RuIrNi2Al4 (R-3m) was studied in r²SCAN, where its lattice constant a equals 4.150 Å and its c-axis lattice parameter equals 20.34 Å.

Within r2SCAN+rVV10, a tantalum substitutional on ruthenium in hexagonal B3Ru2 (P6_3/mmc) (1 out of 16) is found to have a substitution energy E_sub of 0.4 eV.

Within PBEsol, Cs3KNa2P3H3 (R3) is found to have an E_form of -0.3 eV atom⁻¹.

tetragonal Fe5Ga2Si (I4/mmm) was studied in PBEsol, where its E_form equals -0.3 eV atom⁻¹.

The (11-20) surface of CoNiCu2 (R3m) (7.4 Å film) was studied in PBEsol, where its mean NN distance equals 2.383 Å, its z_max − z_min of the slab's atomic positions equals 6.155 Å and its shortest nearest-neighbor distance equals 2.298 Å.

ScZrCoZn (F-43m) was studied in r²SCAN, where its DOS within ~0.4 eV of E_F equals 0.697 states/eV per atom.

Measurements on InNTi2 (Cr2AlC type, P63/mmc) find a band gap of 0 eV (a metal, no gap). rhombohedral InNTi2 (R3m) was studied in PBEsol, where its calculated bandgap equals 0.0 eV.

orthorhombic Ca2Ga4Pd3Pt (C222) was studied in LDA, where its DOS within ~0.4 eV of E_F equals 0.451 states/eV per atom.

A (10-10) film of Ta2Nb (about 12 Å thick ({211} on the underlying cubic axes), with V for the outermost Ta) was studied in PBEsol, where its DOS within ~0.2 eV of E_F equals 1.198 states/eV per atom, its spin polarisation near the Fermi level equals -1.20 % and its maximum local spin moment equals 1.493 μ_B.

An arsenic substitutional on nitrogen in monoclinic NZr6 (C2/m) (1 out of 4) was studied in PBEsol, where its substitution energy E_sub equals 3.5 eV.

Within DD-r2SCANH, a neutral missing oxygen atom (site 2 of 3) in monoclinic BaO6V2 (C2/m) (27 atoms per supercell) (remark: doubtful) is found to have a calculated maximum bandgap in the neighbourhood of the Fermi energy of 2.889 eV.

a trigonal As2Be2LiNa(11-20) slab (P-3m1) (9.5-Å-thick slab) was studied in TASK, where its ionization potential (IP) equals 4.5 eV.

monoclinic Ga5Mg (C2/m) was studied in PBEsol (remark: without LO-TO splitting), where its highest-frequency Γ mode without LO–TO splitting equals 227 1/cm.

A (100) film of Ag8Cu (about 9 Å thick ({731} on the underlying cubic axes)) was studied in BEEF-vdW, where its DOS within ~0.2 eV of E_F equals 0.265 states/eV per atom.

monoclinic AuCrPd3 (C2/c) was studied in HSE06 (remark: not the ground state), where its DOS within ~0.2 eV of E_F equals 0.314 states/eV per atom, its spin polarisation near the Fermi level equals 10.11 % and its maximum local spin moment equals 3.706 μ_B.

Ti substituting for Mo in MgMoFe4 (F-43m) (1 in 4) was studied in r²SCAN (remark: doubtful), where its DOS within ~0.4 eV of E_F equals 0.617 states/eV per atom, its spin polarisation near the Fermi level equals 11.10 %, its total spin magnetic moment of the cell equals 30 μ_B and its maximum local spin moment equals 2.457 μ_B.

Within r2SCAN+D3(BJ), a zinc substitutional on germanium (site 1 of 3) in orthorhombic AgGa3Ge4Sr2 (C222) (1 out of 12) is found to have a DOS within ~0.4 eV of E_F of 0.268 states/eV per atom.

Within HSE06, a tetragonal Ba4LaMg5(110) slab (P4/mmm) (11.8-Å-thick slab) is found to have a calculated bandgap of 0.0 eV.

Within vdW-DF, Cs2AgIrCl6 (Fm-3m) is found to have a calculated maximum bandgap in the neighbourhood of the Fermi energy of 0.730 eV and a calculated HOMO-LUMO gap of 0.730 eV.

Within r²SCAN, a cobalt substitutional on copper in orthorhombic CuLa3 (Pnma) (12.5% Co doping) is found to have a lattice constant a of 7.161 Å, a lattice constant b of 10.37 Å, a c-axis lattice parameter of 6.739 Å, an average distance from the impurity site to the 6 nearest atoms of 2.839 Å and a relative change in volume per atom of -0.679 %.

Within r²SCAN, an orthorhombic La2Pd2Pt(001) slab (Immm) (12.1-Å-thick slab) is found to have a DOS within ~0.2 eV of E_F of 0.679 states/eV per atom.

orthorhombic Mg2RhSr (Cmcm) was studied in PET-OMAD-S (machine-learned potential), where its E_form equals -0.3 eV atom⁻¹.

Within r2SCAN+SOC, an iodine substitutional on selenium (next to 1 Cd, 2 Pb and 3 Sn) in monoclinic CdPbSe4Sn2 (P2/m) (1 out of 16) (remark: doubtful: it includes the strain energy of another functional's geometry) is found to have a substitution energy E_sub of 0.6 eV.

A neutral Zr vacancy in LaZr2Ir2 (I4/mmm) (25-atom cell, from the pure elements) was studied in HSE06 (remark: doubtful: it includes the strain energy of another functional's geometry), where its formation energy equals 3.8 eV.

Within LDA, triclinic As4Ga7HgP4 (P1) (well-separated dopants) (remark: doubtful: it includes the strain energy of another functional's geometry) is found to have a pair binding energy (negative = bound) of -0.855 eV.

Within r²SCAN, a sheet of monoclinic HfSe3Sn (P2_1/m) (2-layer-thick film) is found to have an electron affinity of 4.8 eV.

Within r²SCAN, monoclinic CdMg3S3Se2Zn (Cm) is found to have an E_form of -1.3 eV atom⁻¹.

Sc7Sn2Te2 (Imm2) was studied in r²SCAN, where its E_form equals -0.8 eV atom⁻¹.

a rhombohedral Pt3Ti2Zn2(0001) slab (R-3m) (13.2-Å-thick slab) was studied in HSE06 (remark: doubtful: it includes the strain energy of another functional's geometry), where its surface energy σ equals 0.9 J m⁻².

A sheet of WMoS4 (Pc) (2 layers) was studied in r2SCAN+D3(BJ), where its electron band mass equals 0.40 mₑ.

Within HSE06, an orthorhombic Cd3S2Te3Zn2(100) slab (Imm2) (6.4-Å-thick slab) is found to have a calculated bandgap of 1.8 eV.

a monoclinic CoCu7(010) slab (P2_1/m) (5.0-Å-thick slab) was studied in PBEsol, where its mean NN distance equals 2.395 Å, its z_max − z_min of the slab's atomic positions equals 3.610 Å and its shortest nearest-neighbor distance equals 2.198 Å.